Calculated properties

According to PET-OMat-S (machine-learned potential), ordered NaCl0.6I0.4 [C2/m] has an incompressibility of 18 GPa.
According to PBE, the Ag2LiCl2Br (11-20) surface [P3m1] (5.8 Å thin film) has a valence band maximum below the vacuum level of 6.35 eV.
According to HSE03, HfZrCrN3 [P3m1] has a largest on-site spin moment of 2.233 μB.
According to PET-MAD-S 1.6 (machine-learned potential), the InGaAl2N4 (11-20) surface [P3m1] (8.1 Å thin film) has a specific surface energy of 1.73 J/m2.
According to CHGNet 0.3.0 (machine-learned potential), the (010) surface plane of brookite (TiO2) (4.6 Å thin film) has a specific surface energy of 0.56 J/m2. When TiO2 (brookite, Pbca) is measured, the mean surface energy is 1 J/m² (calorimetry).
According to HSE06+D3(BJ), BiSbS3 [Cm] has a calculated band gap E_g of 0.82 eV.
According to TPSS, neutral Ge_{i} in GeSiCSn [R3m] (vs. pure elements, 28 atoms/cell) (remark: doubtful: it includes the strain energy of another functional's geometry) has a formation energy E_f of 4.09 eV.
According to PBEsol, the EuGaAl2As (11-20) surface [P3m1] (8.5 Å thin film) (remark: doubtful) has a density of states within about 0.2 eV of the Fermi energy of 0.513 states/eV per atom and a spin polarization near E_F of 75.39 %.
At the HSE06@PBE level, In substituting for Al (site 2 of 2) in GaAlN2 [P3m1] (1 in 8) shows a calculated widest band gap in the vicinity of the Fermi level of 3.806 eV and a calculated E_LUMO − E_HOMO of 3.806 eV.
According to BLYP, the (10-11) surface of MgAl2 [P-3m1] (10.1 Å film) has a calculated band gap E_g of 0.00 eV.
According to PBE, Nb4C2PS [P-6m2] has a minimum optical phonon frequency ω_min at the Γ point (imaginary modes negative) of 100.9 cm-1.
At the RPBE level, the CdZn2S3 (100) surface [I-4m2] (7.9 Å thin film) (remark: doubtful: it includes the strain energy of another functional's geometry) shows a specific surface energy of 0.36 J/m2.
According to HSE06, an atomically thin sheet of WMoSe3Te (remark: doubtful) has a CBM depth below vacuum of 3.92 eV.
According to MACE-MPA-0 (machine-learned potential), the Ge3C (10-10) surface [P6_3mc] (6.2 Å thin film) has a specific surface energy of 0.63 J/m2.
At the PBE level, the (11-20) surface of HfTiSi2C4 [P3m1] (8.1 Å film) shows a CBM depth below vacuum of 3.06 eV.
At the r2SCAN+D4 level, the Na2ThF6 (10-10) surface [P-62m] (5.2 Å thin film) (remark: doubtful: it includes the strain energy of another functional's geometry) shows a specific surface energy of 0.42 J/m2.